Simulation summary

Calculations on an atomically thin sheet of γ-In2S3 (2 layers) with PBE+D3(BJ) yield a mean distance to the nearest neighbour of 2.581 Å, a height between the outermost atoms of 15.00 Å and a mean spacing of the layers of 8.962 Å. With DFT-PBEsol, we obtain for the (100) surface of Co2Pt3Ni in C2/m (6.5 Å film) a mean distance to the nearest neighbour of 2.561 Å, a distance between the film's outermost nuclei of 4.370 Å and a shortest distance between two atoms of 2.543 Å. With DFT-PBEsol, we obtain for a (0001)-oriented surface of Mn-Sn compound Mn3Sn in P6_3/mmc, No. 194 (6.4 Å film) a mean distance to the nearest neighbour of 2.530 Å, a distance between the film's outermost nuclei of 4.738 Å and a shortest distance between two atoms of 2.481 Å. With DFT-PBE, we obtain for the (001) surface of orthorhombic NaTaO3 in Pnma (8.3 Å film) a mean distance to the nearest neighbour of 2.015 Å, a distance between the film's outermost nuclei of 7.566 Å and a shortest distance between two atoms of 1.816 Å. With DFT-PBE, we obtain for a (100)-oriented surface of hafnium zirconium nitride HfZr2N3 in P2_1/m, No. 11 (5.6 Å film) a mean distance to the nearest neighbour of 2.086 Å, a distance between the film's outermost nuclei of 4.270 Å and a shortest distance between two atoms of 2.042 Å. Calculations on a (110)-oriented surface of hafnium tin sulfide HfSnS4 in Imma, No. 74 (7.7 Å film) with DFT-r2SCAN yield a mean distance to the nearest neighbour of 2.437 Å, a distance between the film's outermost nuclei of 5.880 Å and a shortest distance between two atoms of 2.395 Å. Calculations on the β-TaNO (001) surface (7.7 Å film) with DFT-PBE yield a mean distance to the nearest neighbour of 1.944 Å, a distance between the film's outermost nuclei of 7.326 Å and a shortest distance between two atoms of 1.905 Å. With DFT-PBEsol, we obtain for the (001) surface of monoclinic ZrO2 in P21/c (7.8 Å film) a mean distance to the nearest neighbour of 1.987 Å, a distance between the film's outermost nuclei of 7.174 Å and a shortest distance between two atoms of 1.959 Å. Calculations on a (10-10)-oriented surface of zirconium molybdenum nitride ZrMo2N3 in P6_322, No. 182 (13.0 Å film) with DFT (LDA) yield a mean distance to the nearest neighbour of 2.125 Å, a distance between the film's outermost nuclei of 11.67 Å and a shortest distance between two atoms of 2.032 Å. Calculations on a (110)-oriented surface of niobium carbide NbC in F-43m, No. 216 (10.2 Å film) with DFT-PBEsol yield a mean distance to the nearest neighbour of 2.037 Å, a distance between the film's outermost nuclei of 8.532 Å and a shortest distance between two atoms of 2.005 Å. With DFT-r2SCAN, we obtain for a (11-20)-oriented surface of gallium aluminum arsenide Ga3AlAs4 in P3m1, No. 156 (8.0 Å film) a mean distance to the nearest neighbour of 2.422 Å, a distance between the film's outermost nuclei of 6.435 Å and a shortest distance between two atoms of 2.398 Å. Calculations on a (001)-oriented surface of Co-Pd compound CoPd in C2/m, No. 12 (4.4 Å film) with DFT-PBEsol yield a mean distance to the nearest neighbour of 2.470 Å, a distance between the film's outermost nuclei of 2.850 Å and a shortest distance between two atoms of 2.414 Å. Calculations on the (101) surface of SrCa in P4/mmm (13.4 Å film) with DFT-PBE yield a mean distance to the nearest neighbour of 3.975 Å, a distance between the film's outermost nuclei of 9.954 Å and a shortest distance between two atoms of 3.925 Å. Calculations on a (110)-cut slab of barium chloride BaCl2 (about 10 Å thick, with Sr for the outermost Ba) with DFT-PBE yield a mean distance to the nearest neighbour of 2.986 Å, a height between the outermost atoms of 7.728 Å and a distance from a replaced site to the nearest atom of the rest of the film of 2.878 Å. Calculations on a (001) film of Ta2VC3 (about 14 Å thick ({110} on the underlying cubic axes), with Hf for the outermost Ta) with DFT-PBE yield a mean distance to the nearest neighbour of 2.144 Å, a height between the outermost atoms of 12.40 Å and a distance from a replaced site to the nearest atom of the rest of the film of 2.167 Å. Calculations on the (100) surface of ZrTiO4 in Pmma (9.7 Å film) with DFT-r2SCAN yield a mean distance to the nearest neighbour of 1.941 Å, a distance between the film's outermost nuclei of 8.679 Å and a shortest distance between two atoms of 1.786 Å. With DFT-PBE, we obtain for a (11-20)-oriented surface of beryllium yttrium niobium silicide Be2YNbSi2 in P-3m1, No. 164 (7.5 Å film) a mean distance to the nearest neighbour of 2.368 Å, a distance between the film's outermost nuclei of 5.917 Å and a shortest distance between two atoms of 2.173 Å. With DFT-PBE, we obtain for a (010)-oriented surface of scandium gallium aluminum nitride ScGaAlN3 in Imm2, No. 44 (8.8 Å film) a mean distance to the nearest neighbour of 2.087 Å, a distance between the film's outermost nuclei of 6.578 Å and a shortest distance between two atoms of 2.046 Å. Calculations on the hexagonal MoP (11-20) surface (4.9 Å film) with DFT-PBE yield a mean distance to the nearest neighbour of 2.414 Å, a distance between the film's outermost nuclei of 3.725 Å and a shortest distance between two atoms of 2.356 Å. Calculations on a (110)-oriented surface of Nb-Mo compound NbMo in I4_1/amd, No. 141 (4.5 Å film) with DFT (LDA) yield a mean distance to the nearest neighbour of 2.529 Å, a distance between the film's outermost nuclei of 2.184 Å and a shortest distance between two atoms of 2.488 Å. With DFT-PBEsol, we obtain for the TlBiSeTe (11-20) surface in R3m, No. 160 (8.7 Å film) a mean distance to the nearest neighbour of 2.861 Å, a distance between the film's outermost nuclei of 6.653 Å and a shortest distance between two atoms of 2.710 Å. Calculations on the (100) surface of In3PAsSb in Imm2 (4.4 Å film) with DFT-r2SCAN yield a mean distance to the nearest neighbour of 2.578 Å, a distance between the film's outermost nuclei of 4.315 Å and a shortest distance between two atoms of 2.481 Å. With DFT-PBEsol, we obtain for the Au (111) surface (9.5 Å film) a mean distance to the nearest neighbour of 2.895 Å, a distance between the film's outermost nuclei of 7.095 Å and a shortest distance between two atoms of 2.887 Å. Calculations on the (100) surface of NbSiAs in P4/nmm (5.2 Å film) with DFT-PBEsol yield a mean distance to the nearest neighbour of 2.568 Å, a distance between the film's outermost nuclei of 3.469 Å and a shortest distance between two atoms of 2.457 Å. Calculations on a (10-10)-cut slab of platinum telluride PtTe2 (about 10 Å thick, with S for the outermost Te) with DFT-PBE yield a mean distance to the nearest neighbour of 2.560 Å, a height between the outermost atoms of 8.521 Å and a distance from a replaced site to the nearest atom of the rest of the film of 2.406 Å. With DFT-PBEsol, we obtain for the (010) surface of Pd4Co2Si3 in Amm2 (5.2 Å film) a mean distance to the nearest neighbour of 2.321 Å, a distance between the film's outermost nuclei of 4.018 Å and a shortest distance between two atoms of 2.238 Å. With DFT-r2SCAN, we obtain for a (001)-oriented surface of sodium magnesium fluoride NaMgF3 in Pnma, No. 62 (5.3 Å film) a mean distance to the nearest neighbour of 1.985 Å, a distance between the film's outermost nuclei of 4.532 Å and a shortest distance between two atoms of 1.892 Å. Calculations on the (001) surface of rock-salt ScN in Fm-3m (13.5 Å film) with DFT-PBE yield a mean distance to the nearest neighbour of 2.216 Å, a distance between the film's outermost nuclei of 11.19 Å and a shortest distance between two atoms of 2.184 Å. With DFT (LDA), we obtain for a (110)-oriented surface of indium phosphide InP (12.4 Å film) a mean distance to the nearest neighbour of 2.503 Å, a distance between the film's outermost nuclei of 10.77 Å and a shortest distance between two atoms of 2.488 Å. With DFT-PBE, we obtain for a (11-20)-oriented surface of tungsten titanium nitride WTiN2 in P-3m1, No. 164 (8.6 Å film) a mean distance to the nearest neighbour of 2.074 Å, a distance between the film's outermost nuclei of 7.024 Å and a shortest distance between two atoms of 2.030 Å. With DFT-PBEsol, we obtain for the (001) surface of Co3Ni2 in C2/m (7.7 Å film) a mean distance to the nearest neighbour of 2.380 Å, a distance between the film's outermost nuclei of 6.783 Å and a shortest distance between two atoms of 2.348 Å. Calculations on a (100)-oriented surface of tungsten molybdenum silicide W2MoSi6 in C2/m, No. 12 (7.8 Å film) with DFT-PBEsol yield a mean distance to the nearest neighbour of 2.535 Å, a distance between the film's outermost nuclei of 6.340 Å and a shortest distance between two atoms of 2.521 Å.